I4/mmm Na4OI2(001) on I41/amd ZrSiO4(110) / r2SCAN+rVV10 / work of separation 0.313 J/m2 / shortest nearest-neighbor distance across the interface 2.48 Å / interface dipole -0.344 eV